Calculated properties

| Compound | Space group | System | Theory | Remark | Substitution energy [eV] |
|---|---|---|---|---|---|
| TaMoS2Se2 | P3m1 | Te substituting for Se (next to 3 Mo), 1 in 8 | rev-vdW-DF2 | - | 0.64 |
| CdHg4Se4Te | Imm2 | thallium atom occupying a mercury lattice site (TlHg) (site 4 of 4), 1 out of 12 | PBE+D3(BJ) | doubtful: it includes the strain energy of another functional's geometry | 0.27 |
| SiP | - | As substituting for P (site 3 of 3) in a sheet, 1 in 18 | PET-OMAD-S (machine-learned potential) | - | 0.15 |
| RhCo3Si4 | R3 | arsenic atom occupying a silicon lattice site (AsSi) (next to 6 Co, 1 Rh and 6 Si), 1 out of 16 | r²SCAN | doubtful: it includes the strain energy of another functional's geometry | 1.44 |
| NbW3Se8 | P-6m2 | sulfur atom occupying a selenium lattice site (SSe) (site 2 of 4), 1 out of 24 | r2SCAN+rVV10 | - | -0.50 |
| TaPtSe4 | P-3m1 | P substituting for Se (next to 3 Pt), 1 in 16 | PET-OMat-S (machine-learned potential) | doubtful: it includes the strain energy of another functional's geometry | 0.68 |
| WSeTe | P6_3mc | phosphorus atom occupying a selenium lattice site (PSe), 1 out of 8 | r2SCAN+D3(BJ) | - | 1.09 |
| YScInN3 | Imm2 | zinc atom occupying an indium lattice site (ZnIn), 1 out of 5 | PET-OMat-S (machine-learned potential) | - | 0.70 |
| Ba2ZrPbO6 | Fm-3m | La substituting for Ba, 1 in 8 | GGA-PBEsol | - | 0.03 |
| SiSn | P3m1 | phosphorus atom occupying a tin lattice site (PSn) (next to 4 Sn), 1 out of 12 | LDA | - | -0.10 |
| ZrCoNiSi2 | I-4m2 | scandium atom occupying a zirconium lattice site (ScZr), 1 out of 5 | r²SCAN | doubtful: it includes the strain energy of another functional's geometry | 0.14 |
| Sn4S7Se | Pm | bismuth atom occupying a tin lattice site (BiSn) (site 4 of 4), 1 out of 8 | r2SCAN+D3(BJ) | - | 1.41 |
| InGa2PAs2 | P3m1 | lead atom occupying an indium lattice site (PbIn), 1 out of 4 | AM05 | doubtful: it includes the strain energy of another functional's geometry | 1.35 |
| ScAlO3 perovskite | - | yttrium atom occupying a scandium lattice site (YSc), 1 out of 8 | GGA-PBEsol | - | -0.08 |
| Ga2PAs | R3m | Sn substituting for As (site 2 of 2), 1 in 8 | GGA-PBEsol | - | 1.58 |
| Sn3S5Se | P3m1 | phosphorus atom occupying a sulfur lattice site (PS) (site 1 of 5), 1 out of 20 | PBE+D3(BJ) | - | 2.17 |